{"compound": "silver potassium rubidium fluoride (AgK2Rb2F5)", "space_group": "C2/m", "method": "PET-MAD-S 1.6+D3(BJ) (machine-learned potential)", "formation energy per atom [eV/atom]": -2.6}
{"compound": "Zn5S3Se2", "space_group": "C2", "method": "MACE-MPA-0 (machine-learned potential)", "formation energy per atom [eV/atom]": -0.8}
{"compound": "calcium mercury fluoride (CaHgF4)", "space_group": "P4/nmm", "system": "2/2 superlattice", "method": "DFT-PBEsol", "formation energy per atom [eV/atom]": -2.7}
{"compound": "AcCuTeO6", "space_group": "P312", "method": "SevenNet-l3i5+D3(BJ) (machine-learned potential)", "formation energy per atom [eV/atom]": -1.6}